Computed values

* amorphous InGaZnO4 (cooled at 3 K/ps), O atom (bonded to 1 In, 2 Ga and 1 Zn; 3.33 Å from the defect) at interstitial H (charge -1; as a hydroxyl; nearest metals Ga at 2.4 Å, In at 2.5 Å, In at 2.8 Å, In at 3.2 Å and Zn at 3.3 Å): r²SCAN (remark: such values missed their lab check; a learned potential made the glass; it may ionize in a larger cell; metals trap two of the electrons, and in HSE06 such forms are almost never as stable as charge +1; includes a lasting rearrangement of the glass) ¹⁷O quadrupolar coupling constant C_Q -1.43 MHz, quadrupolar asymmetry 0.62
* amorphous In-Ga-Zn oxide (In:Ga:Zn = 4:2:3), O atom (bonded to 3 In at 2.07 to 2.14 Å), defect-free, quenched sample 3: r²SCAN with semicore states (remark: such values missed their lab check; a learned potential made the glass) ¹⁷O quadrupolar coupling constant C_Q 3.38 MHz